First-principles data

r2SCAN meta-GGA run on CuHfSiAs in #129 finished: incompressibility = 136 GPa
r2SCAN meta-GGA run on MoWTa(010) in #42 finished: specific surface energy = 3.03 J m-2
r²SCAN+rVV10 run on thiogallate-type cadmium aluminum selenide finished: phononic thermal conductivity κ_ph parallel to the crystallographic a axis at 300 K from the BTE at the r2SCAN level = 4.80 W/m·K, lattice thermal cond. κ_latt ∥ b (T = 300 K, r2SCAN, Boltzmann eq.) = 4.80 W/m·K, lattice thermal conductivity κ_L in the c direction at 300 K from the phonon BTE with the r2SCAN functional = 4.92 W/m·K, r2SCAN BTE mean free path Λ_50 at 50% thermal conductivity accumulation at 300 K = 95.3 nm, Tr(κ_L)/3 of the isotopically pure material at 300 K (BTE, r2SCAN functional) = 4.93 W/m·K, fractional four-phonon contribution to the inverse lifetime of heat-carrying phonons at 300 K from Boltzmann transport theory at the r2SCAN level = 9.5 %
Boltzmann equation in r²SCAN+rVV10, with As's mass set to 45.8 run on BeZnGe2As4 in I-42m, temperature: 300, mass of: As, mass: 45.8 (remark: without scattering by electrons) finished: b-axis lattice thermal conductivity at 300 K (BTE, r2SCAN) with the atomic mass of one element changed = 32.76 W/m·K, c-axis lattice thermal conductivity at 300 K from the Boltzmann transport equation in r2SCAN with the atomic mass of one element altered = 25.70 W/m·K
r²SCAN+rVV10 run on HgHo6Se4 in #63 finished: average volume per atom = 24.6 A^3/atom
r2SCAN meta-GGA run on MoTmO4 in #15 finished: mass density = 7.76 g/cm3, decomposition energy ΔE_d (compound minus competing phases) = 12 meV per atom
r²SCAN+D4 run on Ge2SiSb3 in C2/m finished: phononic thermal conductivity κ_ph parallel to the crystallographic a axis at 300 K from the BTE at the r2SCAN level = 3.72 W/m·K, lattice thermal cond. κ_latt ∥ b (T = 300 K, r2SCAN, Boltzmann eq.) = 17.37 W/m·K, lattice thermal conductivity κ_L in the c direction at 300 K from the phonon BTE with the r2SCAN functional = 4.96 W/m·K, fractional four-phonon contribution to the inverse lifetime of heat-carrying phonons at 300 K from Boltzmann transport theory at the r2SCAN level = 7.0 %, r2SCAN BTE mean free path Λ_50 at 50% thermal conductivity accumulation at 300 K = 90.6 nm, Tr(κ_L)/3 of the isotopically pure material at 300 K (BTE, r2SCAN functional) = 9.34 W/m·K
Ziman's formula (on r²SCAN's electron-phonon coupling, with PBEsol's spin-orbit correction) run on Ge5Te6 in #166 finished: temperature coefficient of the phonon-limited resistivity at 300 K (r2SCAN, with any spin-orbit correction) = 0.342 % per K
r²SCAN+rVV10, from the elastic constants run on Li2CdSnS4 in Pmn21 finished: longitudinal sound velocity v_l (polycrystalline average) = 4.27 km s⁻¹, polycrystalline transverse sound velocity = 2.15 km s⁻¹, Debye characteristic temperature from elastic data = 253 K
r²SCAN+U run on Mo4Gd4O11 in #55 finished: max. atomic moment = 6.86 μB, saturation magnetic polarisation J_s = 0.00 T
strained cells' levels (r²SCAN, without spin-orbit coupling) run on As2OS2 in #2 finished: electron DP constant = 2.1 eV
r²SCAN+rVV10 run on Ag2BeSnS4 in I-42m finished: incompressibility = 70 GPa
r2SCAN meta-GGA run on Pu2Ga3Al in P63/mmc finished: incompressibility = 81 GPa
anisotropic Eliashberg theory in r²SCAN run on TiMg2N2 in #164 finished: T_c (anisotropic Eliashberg, r2SCAN, any SOC correction included) = 0.6 K
r²SCAN+rVV10 run on I-phase copper(I) tetrathiomolybdate finished: modulus of rigidity (G) = 22 GPa, Young's modulus of elasticity = 54 GPa
r²SCANh run on GaNd3O6 in #36 (remark: 4f levels left out) finished: computed min. direct gap = 5.31 eV
r2SCAN meta-GGA run on CuLi2Sb in #216 finished: modulus of rigidity (G) = 39 GPa, Young's modulus of elasticity = 96 GPa
r²SCAN+rVV10 run on Ag2GaTe3 in Cc finished: magnetization M = 0.00 μ_B/atom
HSE06+D3 run on CeB2O4Cl in #2 finished: heat of formation = -2.89 eV/atom
AMSET without the carriers' screening of phonons (r²SCAN's bands fitted to HSE06's, with spin-orbit coupling) run on InZn3AgS5 in #1 finished: Fröhlich scattering fraction for electrons in the impurity-free crystal at 600 K = 96 %, best-to-worst-axis S²σ ratio at 600 K from AMSET, at the electron concentration that maximizes the best-axis S²σ = 1.1, peak n-type thermoelectric power factor S²σ at 600 K along the most favorable axis, from AMSET = 4.0 μW/(cm K²), n-type electrical conductivity from AMSET at a carrier density of 10¹⁹ cm⁻³ and T = 600 K = 95 S/cm, AMSET carrier mobility at an n-type doping level of 10¹⁹ cm⁻³ and T = 600 K = 59 cm² V⁻¹ s⁻¹
Boltzmann equation in r²SCAN, with O's mass set to 64 run on GaSrAsO in #186, temperature: 300, mass of: O, mass: 64.0 finished: relative coherence contribution to the lattice thermal conductivity at 300 K (BTE, r2SCAN, one element's mass changed) = 0.84 %, four-phonon contribution to the total scattering rate of heat-carrying phonons at 300 K with one element's mass modified (BTE, r2SCAN) = 7.9 %, Λ_50 at 300 K (phonon BTE, r2SCAN, mass of one element changed) = 24.4 nm, lattice thermal conductivity along the a axis at 300 K from the Boltzmann transport equation in r2SCAN with the atomic mass of one element changed = 9.30 W/m·K, b-axis lattice thermal conductivity at 300 K (BTE, r2SCAN) with the atomic mass of one element changed = 9.30 W/m·K, c-axis lattice thermal conductivity at 300 K from the Boltzmann transport equation in r2SCAN with the atomic mass of one element altered = 4.15 W/m·K
r²SCAN+rVV10 run on Cs2TeS2 in #36 finished: mass density = 4.27 g/cm3, decomposition energy ΔE_d (compound minus competing phases) = -38 meV per atom, cohesive energy = 3.09 eV/atom
a fit to the RPA's screening (on r²SCAN's bands) run on CaPr2BeO5 in Pna21 finished: inverse screening length = 1.42 Å⁻¹
r2SCAN meta-GGA run on TiGeO4 in #65 finished: mass density = 5.15 g/cm3, decomposition energy ΔE_d (compound minus competing phases) = 14 meV per atom, cohesive energy = 5.85 eV/atom